- hexagonal Hf4SiN3 (P63/mmc): r²SCAN n(Hf 5d) per atom summed over filled states 2.6, occupied Hf 5d band centre relative to EF -4.22 eV, n(Si 3p) per atom summed over filled states 2.8, occupied Si 3p band centre relative to EF -3.59 eV, n(N 2p) per atom summed over filled states 4.1, occupied N 2p band centre relative to EF -6.04 eV
- tetragonal AgPdTe (P4/nmm): r²SCAN n(Te 5p) per atom summed over filled states 4.4, occupied Te 5p band centre relative to EF -3.84 eV
- monoclinic NaTlPu2Cl8 (P2/m): r2SCAN+U n(Tl 6s) per atom summed over filled states 2.0, DOS-weighted average of E − E_VBM over occupied Tl 6s states -3.16 eV, n(Tl 6p) per atom summed over filled states 0.7, n(Pu 6d) per atom summed over filled states 1.7, n(Pu 5f) per atom summed over filled states 5.2, DOS-weighted average of E − E_VBM over occupied Pu 5f states -0.49 eV
- monoclinic RbPdAuCl6 (Cm): r2SCAN+rVV10 n(Cl 3p) per atom summed over filled states 5.4, DOS-weighted average of E − E_VBM over occupied Cl 3p states -2.74 eV